First-principles data

r2SCAN meta-GGA run on hexagonal Pt2Si(10-10) surface, slab thickness = 5.6 Å finished: vacuum work function = 5.21 eV; vs measured: Pt2Si (I4/mmm): work function = 5.6 eV (approximate mid-value of reported values)
DFT (PBEsol) run on hexagonal FeSb(11-20) surface (space group P6_3/mmc), slab thickness = 6.0 Å finished: vacuum work function = 4.35 eV